Computed values

compound; symmetry; case; method; result
YBiO3; #161; -; DFT-HSE06; volume 16 Å³/atom
TiP2S6; Fdd2; (110) surface; r2SCAN+rVV10; ionization energy 6.2 eV
Zn2Sb2O7; #15; -; a learned potential, harmonic, on a structure that the potential relaxed and DFT didn't; "lowest optical phonon at Γ (negative if imaginary) by a learned potential 62 cm⁻¹; highest phonon at Γ without the LO shift by a learned potential 972 cm⁻¹; lowest phonon among the waves that double the cell (negative if imaginary) by a learned potential -26 cm⁻¹; most imaginary phonon (negative, or 0 if there is none) by a learned potential -26 cm⁻¹; top of the phonon spectrum by a learned potential 1031 cm⁻¹"
TiVP; #62; -; r2SCAN+rVV10; volume 14 Å³/atom
CuZn2GaTe4; #82; -; DFT-r2SCAN; electronic permittivity by r2SCAN 9.47
Ti2CrRh; #225; -; DFT-r2SCAN; energy of formation -0.4 eV/atom
CdBe2Se3; #43; -; derived from G0W0@HSE06; widening of HSE06's gap by G0W0 0.63 eV
YHf3N4; #65; -; the RPA on the bulk modulus (on r2SCAN's orbitals); bulk modulus by the RPA 256 GPa
Ti6ON5; #12; -; PBEsol+DMFT at 600 K, paramagnetic; "mass enhancement by DMFT 1.23; electronic heat capacity coefficient γ by DMFT, per formula unit 16.5 mJ/(mol K²); instantaneous local moment by DMFT 1.445 μB; lasting local moment by DMFT 0.13 μB; paramagnet's gap by DMFT 0.0 eV"
Sc4SeS3; #65; -; the RPA on formation and cohesion (on r2SCAN's orbitals); "cohesive energy by the RPA 5.26 eV per atom; formation energy by the RPA -1.97 eV per atom"
Ni3Sn4; #12; (11-1)-oriented surface, no spin; DFT-PBEsol; work function 4.4 eV
Cr9FeB6; I4/m; -; DFT-r2SCAN; "largest atomic moment 1.99 μB; magnetisation 0.00 T; size of the spin polarisation at Fermi level 0.00 %; lead of parallel spins over the best other order -14 meV per magnetic atom"